First-principles data

1. indium(III) chloride (InCl3), Ti_In in a sheet, 1 out of 8: DFT-HSE06 electron affinity (EA) 4.39 eV
2. tetragonal Ba2 Hf1 Se4(100) surface in I4/mmm, film thickness 12.8 Å: DFT-HSE06 average distance from each atom to its closest neighbor 2.778 Å, slab thickness between the outermost nuclei 10.97 Å, shortest interatomic contact 2.488 Å
3. monoclinic ordered MoSe0.5Te1.5 in Pm, 2D sheet, 2-layer-thick film: HSE06+D3(BJ) calculated bandgap energy 0.00 eV
4. CoAu8 in I4/mmm: DFT-r2SCAN (remark: not the ground state; doubtful: the run may have ended in a false, metastable or unconverged electronic or spin state) near-Fermi-level density of states (DOS, window half-width ≈ 0.2 eV) 0.493 states/eV per atom, spin polarisation near the Fermi level -46.43 %, maximum local spin moment 2.288 μB